Task: estimate the r2SCAN molecular dynamics result for the recoil ejection of W from the surface of pristine W(110) after an uptake of 4.7 Cl atoms nm⁻² (θ = 0° kick along the outward normal to W, 13.31 eV, anchored by 10 W-W and 2 W-Cl bonds, 1.83 Å below the highest atom, 0.85 nm² cell, 0 K, single trajectory).
Answer: kinetic energy of W along the surface normal at t = 15.08 fs 11.56 eV, kinetic energy of W along the surface normal at t = 31.74 fs 8.09 eV, kinetic energy of W along the surface normal at t = 47.96 fs 6.27 eV, kinetic energy of W along the surface normal at t = 70.16 fs 4.68 eV, kinetic energy of W along the surface normal at t = 95.94 fs 3.25 eV and kinetic energy of W along the surface normal at t = 122.73 fs 2.26 eV